VYOSe2 (#12), neutral vacancy on the Y sublattice, simulation box of 30 atoms
functional: PBEsol+DMFT
largest paramagnetic-state d-shell local moment at long times: 1.953 μ_B
largest instantaneous d-electron local moment: 2.393 μ_B

CsCl-type CoSi (Pm-3m), In substituting for Co, 3.12% In
functional: PBEsol+DMFT
largest paramagnetic-state d-shell local moment at long times: 0.266 μ_B
largest instantaneous d-electron local moment: 1.320 μ_B

CuNi3S8 (#148)
functional: PBEsol+DMFT
largest paramagnetic-state d-shell local moment at long times: 0.427 μ_B
largest instantaneous d-electron local moment: 1.141 μ_B

VMoW2Te8 (#44), neutral vacancy on the W sublattice, simulation box of 24 atoms
functional: PBEsol+DMFT
largest paramagnetic-state d-shell local moment at long times: 0.659 μ_B
largest instantaneous d-electron local moment: 1.999 μ_B

copper aluminate (#141)
functional: PBEsol+DMFT
largest paramagnetic-state d-shell local moment at long times: 0.946 μ_B
largest instantaneous d-electron local moment: 0.975 μ_B

VHf3S8 (#10), neutral vacancy on the S sublattice (site 3 of 4), simulation box of 24 atoms
functional: PBEsol+DMFT
largest paramagnetic-state d-shell local moment at long times: 1.709 μ_B
largest instantaneous d-electron local moment: 2.224 μ_B

AlNiCoRu, (100) surface slab, around 7 Å in thickness
functional: PBEsol+DMFT
largest paramagnetic-state d-shell local moment at long times: 1.124 μ_B
largest instantaneous d-electron local moment: 1.687 μ_B
mass enhancement factor: 2.078

Li3LaNb4O12 (Im-3)
functional: PBEsol+DMFT
largest paramagnetic-state d-shell local moment at long times: 0.115 μ_B
largest instantaneous d-electron local moment: 1.414 μ_B

Al3Mn4, (001) surface slab, ~10 Å thick ({100} of the parent cubic lattice)
functional: PBEsol+DMFT
largest paramagnetic-state d-shell local moment at long times: 0.666 μ_B
largest instantaneous d-electron local moment: 2.068 μ_B
mass enhancement factor: 1.623

Sr3Fe2GaO9 (P-3m1), V substituting for Fe, 1 in 6
functional: PBEsol+DMFT
largest paramagnetic-state d-shell local moment at long times: 3.765 μ_B
largest instantaneous d-electron local moment: 3.922 μ_B

FeMnSi2 (#123), neutral Mn-on-Fe antisite, simulation box of 32 atoms
functional: PBEsol+DMFT
largest paramagnetic-state d-shell local moment at long times: 1.022 μ_B
largest instantaneous d-electron local moment: 2.039 μ_B

Al2NiTb (#63)
functional: PBEsol+DMFT
largest paramagnetic-state d-shell local moment at long times: 0.000 μ_B
largest instantaneous d-electron local moment: 0.985 μ_B
mass enhancement factor: 1.036

D03-ordered CoFe3
functional: PBEsol+DMFT
largest paramagnetic-state d-shell local moment at long times: 2.011 μ_B
largest instantaneous d-electron local moment: 2.447 μ_B

Ni3InN (Pm-3m)
functional: PBEsol+DMFT
largest paramagnetic-state d-shell local moment at long times: 0.026 μ_B
largest instantaneous d-electron local moment: 1.016 μ_B

V6Ge2P (#157)
functional: PBEsol+DMFT
largest paramagnetic-state d-shell local moment at long times: 0.300 μ_B
largest instantaneous d-electron local moment: 1.893 μ_B

RhIr8 (I4/mmm)
functional: PBEsol+DMFT
largest paramagnetic-state d-shell local moment at long times: 0.065 μ_B
largest instantaneous d-electron local moment: 1.273 μ_B
mass enhancement factor: 1.015